With r2SCAN+rVV10, we obtain for C24H24F6PS16 in P-1 a CIELAB lightness L* of 42, a colour parameter a* of -2, a yellowness (b*) of -3 and a CIE 1976 a,b chroma of 4.
With DFT-r2SCAN, we obtain for ScIrSi2 in Pnma a CIELAB lightness L* of 76, a colour parameter a* of -2, a yellowness (b*) of -1 and a CIE 1976 a,b chroma of 2.
With DFT-r2SCAN, we obtain for DyOs2 in P63/mmc a CIELAB lightness L* of 83, a colour parameter a* of 2, a yellowness (b*) of 4 and a CIE 1976 a,b chroma of 4.
Calculations on Rh5Zn2GeB2 in P4/mbm with DFT-r2SCAN yield a CIELAB lightness L* of 76, a colour parameter a* of 1, a yellowness (b*) of 2 and a CIE 1976 a,b chroma of 3.